Calculated properties

Compound & Space group & Case & Theory & Remark & Result \\
\hline
MnNi2Zn4 & R-3m & - & MACE-MPA-0 (machine-learned potential) & - & bulk modulus K 91 GPa \\
tetragonal CaGa$_2$SiN$_4$ & I$\bar{4}$2m, No. 121 & - & r²SCAN & without LO-TO splitting & highest-frequency Γ mode without LO–TO splitting 833 1/cm \\
tetragonal hafnium germanate (HfGeO$_4$) & I4$_1$/a, No. 88 & (001) biaxial strain, ε$_∥$ = +2.4%, ε$_⊥$ = 0 & GGA-PBEsol & - & calculated band-gap energy 3.81 eV \\
TeO3 & R-3c & +2% uniaxial strain along [0001] & HSE & - & calculated smallest direct gap 2.723 eV \\